## F₄Ge₃SiSr₄ [Pm, #6]
r2SCAN results
formation energy: -2.36 eV/atom